## (010)-oriented B27 TiSi surface, 7.3 Å slab
PBEsol results
remark: doubtful: it includes the strain energy of another functional's geometry
surface energy: 2.16 J/m2

## (112̄0)-oriented In₃NAsSb surface (P3m1, #156), 6.3 Å slab
SevenNet-0 (machine-learned potential) results
surface energy: 0.21 J/m2

## anduoite (RuAs₂), (010) facet, 12.3 Å slab
r2SCAN results
surface energy: 1.43 J/m2

## (001)-oriented B20 CrSi surface, 6.8 Å slab
r2SCAN results
remark: doubtful
surface energy: 2.27 J/m2

## (112̄0)-oriented SrAl₂Si₂ surface (P3̄m1, #164), 4.2 Å slab
PBE+D4 results
remark: doubtful: it includes the strain energy of another functional's geometry
surface energy: 0.96 J/m2

## gray antimony (Sb), (112̄0) facet, 8.7 Å slab
PET-MAD-S 1.6 (machine-learned potential) results
surface energy: 0.42 J/m2

## (100)-oriented HgIn₂ surface (I4/mmm, #139), 8.6 Å slab
PBE results
remark: doubtful: it includes the strain energy of another functional's geometry
surface energy: 0.48 J/m2

## (110)-oriented LiAg₂Cd surface (Fm3̄m, #225), 11.7 Å slab
PET-MAD-S 1.6 (machine-learned potential) results
surface energy: 0.74 J/m2

## (010)-oriented Rh2O3(II)-type In₂O₃ surface, 8.3 Å slab
PBEsol results
surface energy: 1.42 J/m2

## Hf2Cd (I4/mmm), (001) surface, 13.7 Å film
r2SCAN+rVV10 results
surface energy: 2.93 J/m2

## (001)-oriented CsI₃ surface (Pnma, #62), 15.1 Å slab
r2SCAN results
surface energy: 0.09 J/m2

## ilmenite-type LiNbO3 (R-3), (0001) surface, 18.9 Å film
PBEsol results
surface energy: 0.28 J/m2